Computed values

formula  symmetry  case  method  calculated E<sub>gap</sub> [eV]  experiment
triclinic PbCd<sub>2</sub>ZnSe<sub>4</sub>  P1, triclinic  -  hybrid DFT (HSE06)  1.83  -
Sc4PdPt2Ga  R-3m  -1.5% uniaxial strain along [0001]  hybrid DFT (HSE06)  0.00  -
C15b MgYNi<sub>4</sub>  -  -  HSEsol  0.00  -
In3GaO  Pm-3m  -  TM  0.00  -
orthorhombic IF<sub>5</sub>  Cmc2<sub>1</sub>, orthorhombic  -  DD-PBE0  9.38  -
stannite-type Cu<sub>2</sub>ZnSiTe<sub>4</sub>  -  +0.8% (001) biaxial strain  hybrid DFT (HSE06)  1.11  unstrained Cu2ZnSiTe4 (tetragonal, I-42m): band gap = 1.47 eV
monoclinic ordered Na<sub>0.5</sub>Li<sub>0.5</sub>VSe<sub>1.5</sub>S<sub>0.5</sub>  C2/m, monoclinic  +1.5% (001) biaxial strain  GW (G₀W₀@HSE06)  0.89  -
orthorhombic ordered LaGe<sub>0.25</sub>Si<sub>0.75</sub>  Pmm2, orthorhombic  -0.75% (001) biaxial strain  hybrid DFT (HSE06)  0.00  -
Os2Fe4GaSn  Amm2  +1.2% biaxial strain in the (010) plane  DFT (LDA)  0.00  -
trigonal LaAgSeSO<sub>8</sub>  P3m1, trigonal  -  hybrid DFT (HSE06)  4.85  -
monoclinic ordered Zr<sub>0.5</sub>Ti<sub>0.5</sub>S<sub>2</sub>  P2/m, monoclinic  (100) biaxial strain, ε<sub>∥</sub> = +3%, ε<sub>⊥</sub> = 0  M08-SO  3.77  -
monoclinic Cs<sub>2</sub>Mg<sub>2</sub>KTlTe<sub>4</sub>  Cm, monoclinic  -  revPBE0  3.11  -
monoclinic ordered Cd<sub>0.5</sub>Hg<sub>0.5</sub>S<sub>0.75</sub>Se<sub>0.25</sub>  Pm, monoclinic  -2.25% (010) biaxial strain  hybrid DFT (HSE06)  1.02  -
rhombohedral GaSiP  R3m, rhombohedral  -  OFR2  1.10  -
tetragonal Li<sub>2</sub>LaSi<sub>2</sub>  P4/mmm, tetragonal  -  DFT-PBEsol  0.00  -
orthorhombic TaMo<sub>7</sub>  Immm, orthorhombic  -  HISS  0.00  -